Calculated properties

Calculations on an In atom (with a share of the trapped electrons; neighbours O at 2.09, 2.13, 2.16, 2.23 and 2.38 Å; nearest metal In at 2.88 Å; 2.01 Å from the defect) at an O vacancy (charge 0; the missing O was bonded to 3 In; nearest metals In at 1.9 Å, In at 2.0 Å, In at 2.1 Å, Zn at 2.9 Å and Ga at 3.4 Å) in amorphous InGaZnO4 (cooled at 3 K/ps) with HSE06 on r2SCAN geometries (remark: such values missed their lab check, which had only other elements; a learned potential made the glass) yield a quadrupole coupling C_Q of ¹¹⁵In of -134 MHz and a field-gradient asymmetry η of 0.63.